## non-crystalline InGaZnO4, Zn atom (bonded to 4 O; 2.89 Å from the defect) at an O vacancy holding one H (charge -1; as H on metal; the missing O was bonded to 1 Ga and 2 Zn; nearest metals Zn at 1.9 Å, Ga at 2.0 Å, Zn at 2.1 Å, Ga at 2.6 Å and Zn at 2.9 Å)
LAK on r²SCAN geometries results
remark: such values missed their lab check; a learned potential made the glass; metals trap two of the electrons, and in HSE06 such forms are almost never as stable as charge +1; includes a lasting rearrangement of the glass
⁶⁷Zn quadrupole coupling constant (C_Q): -12.6 MHz

## amorphous In-Ga-Zn-O (In:Ga:Zn = 1:3:2), Zn atom (bonded to 4 O; 3.82 Å from the defect) at interstitial H (charge -1; as a hydroxyl; nearest metals Ga at 2.4 Å, Ga at 2.5 Å, Zn at 2.6 Å, Zn at 2.7 Å and In at 2.8 Å)
r2SCAN meta-GGA results
remark: such values missed their lab check; a learned potential made the glass; metals trap two of the electrons, and in HSE06 such forms are almost never as stable as charge +1
⁶⁷Zn quadrupole coupling constant (C_Q): 26.8 MHz
asymmetry parameter of the nuclear quadrupole interaction: 0.14

## a-GaZnO (Ga:Zn = 1:2), Zn atom (bonded to 5 O; 3.25 Å from the defect) at interstitial H (charge -1; as H on metal; nearest metals Zn at 1.6 Å, Zn at 1.7 Å, Zn at 2.9 Å, Ga at 3.0 Å and Zn at 3.2 Å)
r2SCAN meta-GGA results
remark: such values missed their lab check; a learned potential made the glass; usually not the lowest form at this charge
⁶⁷Zn quadrupole coupling constant (C_Q): -29.7 MHz
asymmetry parameter of the nuclear quadrupole interaction: 0.81

## amorphous In-Ga-Zn-O (In:Ga:Zn = 1:1:4), Zn atom (bonded to 4 O; 3.49 Å from the defect) at interstitial H (charge -1; as a hydroxyl; nearest metals Zn at 2.4 Å, Zn at 2.5 Å, Ga at 2.5 Å, Ga at 2.8 Å and In at 3.2 Å)
HSE06 on r²SCAN geometries results
remark: such values missed their lab check; a learned potential made the glass; it may ionize in a larger cell; metals trap two of the electrons, and in HSE06 such forms are almost never as stable as charge +1; includes a lasting rearrangement of the glass
⁶⁷Zn quadrupole coupling constant (C_Q): 25.7 MHz

## amorphous In-Ga-Zn-O (In:Ga:Zn = 1:3:6), Zn atom (bonded to 4 O; 3.72 Å from the defect) at an O vacancy holding one H (charge -1; as H on metal; the missing O was bonded to 2 Ga and 2 Zn; nearest metals Ga at 1.8 Å, Ga at 2.2 Å, Zn at 2.4 Å, Zn at 2.6 Å and Zn at 2.9 Å)
LAK on r²SCAN geometries results
remark: such values missed their lab check; a learned potential made the glass; metals trap two of the electrons, and in HSE06 such forms are almost never as stable as charge +1
⁶⁷Zn quadrupole coupling constant (C_Q): 18.9 MHz

## amorphous In-Ga-Zn-O (In:Ga:Zn = 2:1:2), Zn atom (bonded to 5 O; to 6 O without the defect; 2.84 Å from the defect) at an O vacancy holding two H (charge +2; as one H on metal and a hydroxyl; the missing O was bonded to 2 In and 2 Zn; nearest metals In at 2.2 Å, In at 2.6 Å, Zn at 2.7 Å, Zn at 3.0 Å and In at 3.8 Å)
HSE06 on r²SCAN geometries results
remark: such values missed their lab check; a learned potential made the glass; the structure isn't a minimum in HSE06
⁶⁷Zn quadrupole coupling constant (C_Q): -30.9 MHz

## amorphous In-Ga-Zn-O (In:Ga:Zn = 5:1:6), Zn atom (bonded to 5 O at 2.02 to 2.12 Å), quenched sample no. 3, free of defects
LAK on r²SCAN geometries results
remark: such values missed their lab check; a learned potential made the glass
⁶⁷Zn quadrupole coupling constant (C_Q): 12.2 MHz

## amorphous In-Ga-Zn-O (In:Ga:Zn = 1:1:2), Zn atom (bonded to 4 O; 3.06 Å from the defect) at interstitial H (charge -1; as a hydroxyl; nearest metals Zn at 2.3 Å, Zn at 2.4 Å, In at 2.5 Å, Zn at 2.8 Å and Zn at 3.1 Å)
HSE06 on r²SCAN geometries results
remark: such values missed their lab check; a learned potential made the glass; metals trap two of the electrons, and in HSE06 such forms are almost never as stable as charge +1; the sign means little, as η is near 1
⁶⁷Zn quadrupole coupling constant (C_Q): -28.6 MHz

## a-GaZnO (Ga:Zn = 1:5), Zn atom (bonded to 4 O; 3.90 Å from the defect) at an O vacancy (charge +2; the missing O was bonded to 4 Zn; nearest metals Zn at 2.4 Å, Zn at 2.5 Å, Zn at 2.5 Å, Zn at 2.7 Å and Zn at 3.6 Å)
LAK on r²SCAN geometries results
remark: such values missed their lab check; a learned potential made the glass; the sign means little, as η is near 1
⁶⁷Zn quadrupole coupling constant (C_Q): 38.6 MHz

## amorphous In-Zn oxide (In:Zn = 1:5), Zn atom (bonded to 5 O; 3.89 Å from the defect) at an O vacancy holding one H (charge +1; as H on metal; the missing O was bonded to 1 In and 3 Zn; nearest metals Zn at 1.9 Å, Zn at 2.0 Å, In at 2.4 Å, Zn at 2.8 Å and Zn at 3.1 Å)
r2SCAN meta-GGA results
remark: such values missed their lab check; a learned potential made the glass
⁶⁷Zn quadrupole coupling constant (C_Q): 21.1 MHz
asymmetry parameter of the nuclear quadrupole interaction: 0.45

## a-InZnO (In:Zn = 1:2), Zn atom (bonded to 4 O; 3.30 Å from the defect) at interstitial H (charge -1; as a hydroxyl; nearest metals Zn at 2.5 Å, Zn at 2.5 Å, In at 2.5 Å, Zn at 2.6 Å and Zn at 2.8 Å)
HSE06 on r²SCAN geometries results
remark: such values missed their lab check; a learned potential made the glass; metals trap two of the electrons, and in HSE06 such forms are almost never as stable as charge +1
⁶⁷Zn quadrupole coupling constant (C_Q): -7.8 MHz

## a-InZnO (In:Zn = 1:3), Zn atom (bonded to 4 O at 1.89 to 2.07 Å), quenched sample no. 2, free of defects
r²SCAN with semicore states results
remark: such values missed their lab check; a learned potential made the glass
⁶⁷Zn quadrupole coupling constant (C_Q): -18.5 MHz

## amorphous In-Ga-Zn-O (In:Ga:Zn = 3:1:2), Zn atom (bonded to 4 O; to 5 O without the defect; 3.70 Å from the defect) at an O vacancy holding one H (charge -1; as H on metal; the missing O was bonded to 3 In and 1 Zn; nearest metals In at 1.7 Å, In at 2.1 Å, In at 2.5 Å, In at 2.7 Å and Zn at 3.7 Å)
HSE06 on r²SCAN geometries results
remark: such values missed their lab check; a learned potential made the glass; it may ionize in a larger cell; metals trap two of the electrons, and in HSE06 such forms are almost never as stable as charge +1
⁶⁷Zn quadrupole coupling constant (C_Q): -16.9 MHz

## a-GaZnO (Ga:Zn = 1:1), Zn atom (neighbours O at 1.98, 2.04 and 2.09 Å; H at 1.68 Å; nearest metal Zn at 2.98 Å; 1.6 Å from the defect) at an O vacancy holding one H (charge +1; as H on metal; the missing O was bonded to 2 Ga and 2 Zn; nearest metals Zn at 1.6 Å, Zn at 1.9 Å, Ga at 3.1 Å, Zn at 3.1 Å and Ga at 3.2 Å)
LAK on r²SCAN geometries results
remark: such values missed their lab check; a learned potential made the glass; includes a lasting rearrangement of the glass
⁶⁷Zn quadrupole coupling constant (C_Q): 8.2 MHz
asymmetry parameter of the nuclear quadrupole interaction: 0.24

## a-InZnO (In:Zn = 1:1), Zn atom (bonded to 4 O; 3.83 Å from the defect) at an O vacancy (charge 0; the missing O was bonded to 3 In and 1 Zn; nearest metals Zn at 1.9 Å, In at 2.1 Å, In at 2.2 Å, In at 2.7 Å and Zn at 3.3 Å)
HSE06 on r²SCAN geometries results
remark: such values missed their lab check; a learned potential made the glass; the structure isn't a minimum in HSE06; it may ionize in a larger cell
⁶⁷Zn quadrupole coupling constant (C_Q): 29.3 MHz

## amorphous In-Ga-Zn-O (In:Ga:Zn = 5:1:3), Zn atom (bonded to 4 O; 3.13 Å from the defect) at interstitial H (charge +1; as a hydroxyl; nearest metals Ga at 2.4 Å, Zn at 2.5 Å, Zn at 2.6 Å, Zn at 3.1 Å and Ga at 3.2 Å)
r2SCAN meta-GGA results
remark: such values missed their lab check; a learned potential made the glass; includes a lasting rearrangement of the glass
⁶⁷Zn quadrupole coupling constant (C_Q): 13.2 MHz
asymmetry parameter of the nuclear quadrupole interaction: 0.73

## amorphous In-Ga-Zn-O (In:Ga:Zn = 2:1:3), Zn atom (bonded to 5 O; 2.63 Å from the defect) at interstitial H (charge -1; as H on metal; nearest metals Ga at 1.6 Å, Ga at 2.0 Å, Zn at 2.6 Å, Zn at 3.1 Å and In at 3.3 Å)
LAK on r²SCAN geometries results
remark: such values missed their lab check; a learned potential made the glass; usually not the lowest form at this charge
⁶⁷Zn quadrupole coupling constant (C_Q): -23.4 MHz

## amorphous In-Ga-Zn oxide (In:Ga:Zn = 4:1:1), Zn atom (bonded to 4 O; 3.37 Å from the defect) at interstitial H (charge -1; as H on metal; nearest metals In at 1.9 Å, In at 2.2 Å, In at 2.5 Å, In at 2.6 Å and Zn at 3.2 Å)
LAK on r²SCAN geometries results
remark: such values missed their lab check; a learned potential made the glass; usually not the lowest form at this charge; includes a lasting rearrangement of the glass
⁶⁷Zn quadrupole coupling constant (C_Q): -21.5 MHz